## Zr<sub>3</sub>GaN<sub>2</sub> (space group P6<sub>3</sub>/mmc)
SOGGA results
average DOS within approximately ±0.4 eV of the Fermi level: 0.439 states/eV per atom

## Zr2AlC (space group R-3m), neutral Zr-on-Al antisite, 28-atom cell
HSE06 results
average DOS within approximately ±0.4 eV of the Fermi level: 0.398 states/eV per atom

## CaRhSi (space group P4/nmm), (100) surface, 8.2 Å film
HISS results
average DOS within approximately ±0.2 eV of the Fermi level: 0.300 states/eV per atom

## YPd<sub>3</sub>S<sub>4</sub> (space group Pm-3n), Br substituting for S, substituted fraction x = 1/16
MS0 results
average DOS within approximately ±0.4 eV of the Fermi level: 0.288 states/eV per atom

## dimagnesium silicate (Mg<sub>2</sub>SiO<sub>4</sub>) (space group Fddd)
r2SCAN+D3(BJ) results
calculated E<sub>g</sub>^dir: 5.216 eV
experiment: Mg2SiO4 (forsterite, Pnma): band gap = 8.7 eV (300 K, normal-incidence specular reflectance)

## La<sub>2</sub>AlSi (space group P2<sub>1</sub>/m), (110) surface, 10.0 Å thick film
PBEsol results
γ<sub>surf</sub>: 1.2 J/m^2

## MgCdZn<sub>2</sub>O<sub>4</sub> (space group P2/m), Al substituting for Cd, substituted fraction x = 1/4
r2SCAN results
a: 5.277 Å
b-axis lattice constant: 3.127 Å
cell length c: 5.318 Å
doped-site bond distance d<sub>avg</sub>, averaged over the 6 nearest neighbours: 1.957 Å
ΔV/V (per-atom volumes): -0.916 %

## LaCo<sub>4</sub>B<sub>4</sub> (space group P4<sub>2</sub>/n), (001) surface, 3.8 Å thick film
r2SCAN+rVV10 results
work function Φ: 4.3 eV

## SrPtGa<sub>2</sub>Si (space group Fmm2)
LDA results
average DOS within approximately ±0.4 eV of the Fermi level: 0.411 states/eV per atom

## lithium niobite (LiNbO<sub>2</sub>) (space group R3m)
LDA results
remark: doubtful: it includes the strain energy of another functional's geometry
formation energy: -2.7 eV per atom

## SrCaBi6 (space group P4/mmm), Ge substituting for Bi (next to 8 Bi and 4 Sr), 1 in 24
TASK results
remark: doubtful
average DOS within approximately ±0.4 eV of the Fermi level: 0.452 states/eV per atom

## Ba<sub>3</sub>NiO<sub>4</sub> (space group R-3c), W substituting for Ni, substituted fraction x = 1/4
PBEsol results
a: 7.796 Å
cell length c: 16.56 Å
doped-site bond distance d<sub>avg</sub>, averaged over the 3 nearest neighbours: 1.811 Å
ΔV/V (per-atom volumes): 1.861 %